Computed values

cubic Heusler Mn3Ge
functional: PET-OMat-S (machine-learned potential)
formation energy: -0.2 eV/atom

CdZnS2 in P-4m2, +1% biaxial strain in the (110) plane
functional: SevenNet-l3i5 (machine-learned potential)
volume: 23 Å³/atom